First-principles data

[r2SCAN+rVV10] spinel ZnGa2O4(100) (No. 227): IE (semilocal DFT) = 6.85 eV, EA (semi-local DFT) = 3.61 eV
[r2SCAN meta-GGA] K2Pb2Si2O7 (No. 164): calculated VBM–CBM gap = 3.64 eV
[r2SCAN meta-GGA] TaMo2Ga2B4 (No. 71): ρ = 9.53 g/cm^3, energy relative to competing phases = 31 meV atom⁻¹, atomisation energy per atom = 5.98 eV atom⁻¹, density of states at the Fermi energy = 0.22 per eV per atom
[r2SCAN+U+rVV10] VO[BO2F(OH)](021) (No. 19) (remark: perhaps lowered by a distortion): surface energy σ = 0.54 J m-2
[r2SCAN meta-GGA] Ru4Al2Si (Pnma): volume per atom = 13.1 Å³/atom
[r2SCAN meta-GGA] Li2CuAsS4 (No. 82): shear modulus = 20 GPa, modulus of elasticity = 53 GPa
[RPBE] chalcopyrite TlCuS2(102) (No. 122): energy of hydrogen adsorption with the revised Perdew–Burke–Ernzerhof (RPBE) functional = -0.42 eV
[r2SCAN+rVV10] BiSb4(N2)(N3)11 (P1): volume per atom = 15.6 Å³/atom
[r2SCAN meta-GGA] CsNa2 (Fd-3m): largest site-resolved magnetic moment = 0.07 Bohr magnetons, magnetic polarization J = 0.00 T, magnitude of the spin polarization at the Fermi level = 0.00 %, energy advantage of parallel spin alignment over the best alternative arrangement = -6 meV per magnetic atom
[r2SCAN meta-GGA] TaZnGa2(110) (No. 65): surface energy σ = 1.31 J m-2
[r2SCAN+rVV10] NaGeSi2BO8 (No. 2): B0 = 69 GPa
[r2SCAN+rVV10] AgBi2Te4(100) (No. 12): work function = 5.57 eV
[HSE06 hybrid DFT] LiCa2IBr2ClF (No. 2): calculated VBM–CBM gap = 5.76 eV
[r2SCAN+U] YFeWO6 (Pna21): volume per atom = 11.6 Å³/atom
[HSE06 hybrid DFT] Ni5Ga2O8 (No. 71) (remark: the magnetic order is undecided): net magnetization = 0.13 Bohr magnetons per atom
[r2SCAN+rVV10] MnO2 (No. 62): B0 = 209 GPa; vs measured: MnO2 (phase not stated): bulk modulus 340 GPa (polycrystal, adiabatic, Birch-Murnaghan fit, initial density 4.31 g/cm3, shock-wave Hugoniot)
[HSE06 hybrid DFT] rhombohedral NdAlO3 (remark: 4f levels left out): calculated Eg^dir = 5.80 eV
[r2SCAN meta-GGA] Rb2CaO2 (I-42d): volume per atom = 20.7 Å³/atom
[r2SCAN meta-GGA] MgFe6Ge6 (No. 191): ρ = 7.34 g/cm^3, energy relative to competing phases = 24 meV atom⁻¹, atomisation energy per atom = 4.13 eV atom⁻¹, density of states at the Fermi energy = 0.25 per eV per atom; vs measured: density 7.3 g/cm³
[r2SCAN meta-GGA] K3Gd3O5NH (No. 12) (remark: the magnetic order is undecided): net magnetization = 0.00 Bohr magnetons per atom
[r2SCAN meta-GGA] VRu3 (P63/mmc): largest site-resolved magnetic moment = 0.52 Bohr magnetons, magnetic polarization J = 0.07 T, magnitude of the spin polarization at the Fermi level = 12 %, energy advantage of parallel spin alignment over the best alternative arrangement = 8 meV per magnetic atom
[r2SCAN meta-GGA] CeMgV2O8(10-1) (No. 12): surface energy σ = 0.44 J m-2
[r2SCAN+rVV10] Mg2Ti3Se8 (No. 198): ρ = 4.51 g/cm^3, energy relative to competing phases = 66 meV atom⁻¹, atomisation energy per atom = 4.37 eV atom⁻¹
[r2SCAN, with faces that a learned potential relaxed and DFT didn't] Cd2GeSiAs4 (I-42m), face: (0 0 1): nanoparticle formation energy ΔEf at a size of 5 nm, using slab models relaxed only with a machine-learned interatomic potential = 0.026 eV atom⁻¹